Calculated properties

Calculations on AgNiO2 (silver nickelate) [Pmmn] with r2SCAN meta-GGA yield an E_form of -0.72 eV atom⁻¹.
Calculations on a (011)-oriented surface of actinium hafnium sulfide Ac2HfS5 [Pnma] with r2SCAN meta-GGA yield a surface energy γ of 0.56 J/m².